Computed values

Ru(acac)2(CO)2 adsorbed on Ru(0001) precovered with 15.7 Si per nm², 1.59 nm² cell, acac: acetylacetonate | optB88-vdW//rev-vdW-DF2 (remark: the same calculation in rev-vdW-DF2 missed its lab check on clean surfaces; the search may have missed a lower arrangement of the layer; it binds differently on the clean surface) | change in adsorbate binding energy from the clean surface (positive = weakened, negative = strengthened): 1.67 eV
NH2NH adsorbed on Mo(110) precovered with 2.9 (CH3)3CN per nm², 1.75 nm² cell | rev-vdW-DF2 (remark: this method missed its lab check on clean surfaces; the clean surface's cell may differ in width) | change in adsorbate binding energy from the clean surface (positive = weakened, negative = strengthened): 0.39 eV
adsorbed atomic O on (111)-oriented rhodium precovered with 1.9 × 10¹⁴ EtCp ligands/cm², supercell area of 1.57 nm² | RPBE//rev-vdW-DF2 (remark: the same calculation in rev-vdW-DF2 missed its lab check on clean surfaces; the clean surface's cell may differ in width) | change in adsorbate binding energy from the clean surface (positive = weakened, negative = strengthened): -0.13 eV
Al(C2H5)3 on C2H5-covered, Al-terminated RuAl(100) (C2H5 coverage 4.7 nm⁻²), supercell area of 1.07 nm² | rev-vdW-DF2 (remark: this method missed its lab check on clean surfaces; it binds differently on the clean surface) | change in adsorbate binding energy from the clean surface (positive = weakened, negative = strengthened): 1.00 eV
HI(ads) on θ-CuAl2(001) (Al-term., 10.9 F/nm² preadsorbed), supercell area of 1.46 nm² | optB88-vdW//rev-vdW-DF2 (remark: the same calculation in rev-vdW-DF2 missed its lab check on clean surfaces; the surface itself rearranges; the layer rearranges into a lower form than its reference; an adsorbed state may be short-lived; the search may have missed a lower arrangement of the layer; may include a further rebuilding of the surface) | change in adsorbate binding energy from the clean surface (positive = weakened, negative = strengthened): 0.35 eV
NiCp adsorbed on Al/Ni-terminated NiAl(110) precovered with 3.7 I per nm², 1.64 nm² cell | rev-vdW-DF2 (remark: this method missed its lab check on clean surfaces; the clean surface's cell may differ in width) | change in adsorbate binding energy from the clean surface (positive = weakened, negative = strengthened): -0.12 eV
SiH4 adsorbed on Si-terminated tetragonal MoSi2(112) precovered with 12.1 O per nm², 1.24 nm² cell | RPBE//rev-vdW-DF2 (remark: the same calculation in rev-vdW-DF2 missed its lab check on clean surfaces; the surface itself rearranges; the layer has a lower arrangement that the search missed; may include a further rebuilding of the surface; it binds differently on the clean surface) | change in adsorbate binding energy from the clean surface (positive = weakened, negative = strengthened): -0.08 eV
adsorbed NO on the iridium (111) surface already bearing 1.9 methylcyclopentadienyl groups per square nanometer, supercell area of 1.61 nm² | optB88-vdW//rev-vdW-DF2 (remark: the same calculation in rev-vdW-DF2 missed its lab check on clean surfaces; the clean surface's cell may differ in width) | change in adsorbate binding energy from the clean surface (positive = weakened, negative = strengthened): -0.10 eV
Ti(N(CH3)2)4 adsorbed on Si-terminated C54-TiSi2(111) precovered with 17.6 Ti per nm², supercell area of 1.82 nm² | rev-vdW-DF2 (remark: this method missed its lab check on clean surfaces; the program warned about an electronic state; it binds differently on the clean surface) | change in adsorbate binding energy from the clean surface (positive = weakened, negative = strengthened): -1.44 eV